First-principles data

An interstitial gold atom in hexagonal gallium(III) nitride (charge 0, spin 1/2, about C1 symmetry, nucleus: N with 3 Ga at 1.92 to 1.95 Å and 1 Au at 2.04 Å, 2.7 Å from the atom with the most spin) was studied in r2SCAN on HSE06 geometries, where its ¹⁴N nuclear quadrupole coupling constant equals 1.51 MHz and its Voronoi atomic spin population ρ equals 0.115 electrons.